At the r2SCAN+D3(BJ)-ATM level, a ZrIr2In(100) slab [I4/mmm] (8.6 Å film) shows a theoretical band gap of 0.0 eV.

According to HSE06, a Mo2AlC(11-20) slab [R3m] (4.5 Å film) has a theoretical band gap of 0.0 eV.

According to HSE06, a WCrB(100) slab [Immm] (4.6 Å film) has a theoretical band gap of 0.0 eV.

According to HISS, a MgIn3Sn2(010) slab [Cmmm] (7.1 Å film) has a theoretical band gap of 0.0 eV.

According to HSE06, a FrGaP(100) slab [Immm] (7.7 Å film) has a theoretical band gap of 0.5 eV.

At the B3LYP level, Fr4HgP2 [C2/m] shows a theoretical band gap of 1.2 eV.

According to LDA, an ordered In1.5Al0.5O3(11-20) slab [P-6m2] (6.8 Å film) has a theoretical band gap of 1.0 eV.

According to HSE06, the (101) surface of SrSc2In3 [P4/mmm] (3.5 Å film) has a theoretical band gap of 0.0 eV.